Simulation summary

When CoSi(210) [P213] (outer planes as cut: Co/Si/Si/Co at depths of 0.0/0.1/0.2/0.3 Å) is calculated with optB88-vdW//rev-vdW-DF2 (remark: not checked against measurements), the specific surface energy is 2.70 J/m².